Simulation summary

## 2H-molybdenum(IV) selenide [No. 194], H substitutional on Se (HSe)
DD-RSH-CAM results
remark: this charge state isn't settled
distance from the H atom to its nearest neighbour, Mo (charge -2): 1.96 Å
displacement of the H atom from the lattice site (charge -2): 0.84 Å